Calculations on rhombohedral LiNbO$_{3}$ in R3c, rhombohedral (under biaxial strain of +2% in the (0001) plane, other dimensions fixed) with PET-OMat-S (machine-learned potential) yield a strain energy per atom of 6.145 meV atom⁻¹ and an average in-plane normal stress (+ tensile, − compressive) of 4.082 GPa.

Calculations on L12 Fe3Pt in Pm-3m (+1.5% biaxial strain in the (111) plane) with MACE-MPA-0 (machine-learned potential) yield a strain energy per atom of 5.486 meV atom⁻¹ and an average in-plane normal stress (+ tensile, − compressive) of 4.365 GPa.

With r²SCAN+D4, we obtain for cubic Be3 Se4 Zn1 in P-43m, cubic ((110) plane strained biaxially by +1%) a strain energy per atom of 1.880 meV atom⁻¹ and an average in-plane normal stress (+ tensile, − compressive) of 1.621 GPa.

Calculations on CdGaAlSSe3 in P1 (+2% biaxial strain in the (001) plane) with TM (remark: doubtful: the cell isn't fully relaxed) yield a strain energy per atom of 1.715 meV atom⁻¹ and an average in-plane normal stress (+ tensile, − compressive) of 0.586 GPa.

With DFT (PBEsol), we obtain for monoclinic Au2 Cs3 P2 Rb1 in Pm, monoclinic (under biaxial strain of +3% in the (001) plane, other dimensions fixed) a strain energy per atom of 6.595 meV atom⁻¹ and an average in-plane normal stress (+ tensile, − compressive) of 0.989 GPa.

Calculations on ZnSiN2 in R-3m (+1% uniaxial strain along [0001]) with DFT (PBEsol) yield a strain energy per atom of 1.073 meV atom⁻¹ and a stress along the uniaxial loading direction (positive for tension) of 4.644 GPa.

Calculations on Cs2SrF4 in I4/mmm (-0.5% biaxial strain in the (001) plane) with PET-OMAD-S+D3(BJ) (machine-learned potential) yield a strain energy per atom of 0.292 meV atom⁻¹ and an average in-plane normal stress (+ tensile, − compressive) of -0.420 GPa.

Calculations on B8 AlAs (under biaxial strain of +2.4% in the (0001) plane, other dimensions fixed) with PET-MAD-S 1.6 (machine-learned potential) yield a strain energy per atom of 12.85 meV atom⁻¹ and an average in-plane normal stress (+ tensile, − compressive) of 4.484 GPa.

Calculations on monoclinic As1 N6 P1 Zn4 in Cm, monoclinic ((010) plane strained biaxially by +2%) with r2SCAN meta-GGA yield a strain energy per atom of 9.595 meV atom⁻¹ and an average in-plane normal stress (+ tensile, − compressive) of 6.894 GPa.

Calculations on orthorhombic Al3 As3 In1 P1 in Pmm2, orthorhombic (-3% uniaxial deformation along [010]) with r2SCAN meta-GGA yield a strain energy per atom of 7.728 meV atom⁻¹ and a stress along the uniaxial loading direction (positive for tension) of -3.552 GPa.

With DFT (PBEsol), we obtain for rhombohedral ordered CdS$_{0.2}$Te$_{0.8}$ in R3m, rhombohedral (+1.6% uniaxial deformation along [1-100]) a strain energy per atom of 1.044 meV atom⁻¹ and a stress along the uniaxial loading direction (positive for tension) of 0.657 GPa.

With OFR2, we obtain for orthorhombic ordered InP$_{0.8}$Sb$_{0.2}$ in Imm2, orthorhombic ((100) plane strained biaxially by -3.6%) a strain energy per atom of 27.91 meV atom⁻¹ and an average in-plane normal stress (+ tensile, − compressive) of -4.346 GPa.

Calculations on rhombohedral perovskite BiAlO$_{3}$ ((11-20) plane strained biaxially by +1.6%) with MACE-MPA-0+D3(BJ) (machine-learned potential) yield a strain energy per atom of 4.372 meV atom⁻¹ and an average in-plane normal stress (+ tensile, − compressive) of 3.787 GPa.

Calculations on wurtzite BeO in P6$_{3}$mc, hexagonal (+1% uniaxial deformation along [1-100]) with CHGNet 0.3.0 (machine-learned potential) yield a strain energy per atom of 0.428 meV atom⁻¹ and a stress along the uniaxial loading direction (positive for tension) of 1.845 GPa.

With r2SCAN meta-GGA, we obtain for rhombohedral Al3 Bi2 Ga1 P2 in R3m, rhombohedral ((0001) plane strained biaxially by -1.5%) a strain energy per atom of 4.929 meV atom⁻¹ and an average in-plane normal stress (+ tensile, − compressive) of -2.081 GPa.

With PET-OMat-S (machine-learned potential), we obtain for monoclinic Pb2 S1 Se2 Sn2 Te1 in Cm, monoclinic ((001) plane strained biaxially by +1%) a strain energy per atom of 1.157 meV atom⁻¹ and an average in-plane normal stress (+ tensile, − compressive) of 0.453 GPa.